DFT results

diamond cubic silicon, $\mathrm{Mn_{Si}}$, total spin moment of 2 μB in the +1 charge state and 3 μB in the 0 charge state; HISS (remark: may be a broken-symmetry spin state; such values missed their lab check); relaxation energy (charge +1, from the geometry of charge 0) 0.13 eV; Huang Rhys factor (charge +1, from the geometry of charge 0) 5.4; effective phonon energy (charge +1, along the +1/0 configuration coordinate) 24 meV; relaxation energy (charge 0, from the geometry of charge +1) 0.12 eV; Huang Rhys factor (charge 0, from the geometry of charge +1) 5.3; effective phonon energy (charge 0, along the +1/0 configuration coordinate) 23 meV